Computed values

GGA-PBE predicts that a neutral O vacancy (site 5 of 5) in SiO2 (C2) (24-atom cell, O-rich) (remark: doubtful) has an E_f of 5.1 eV.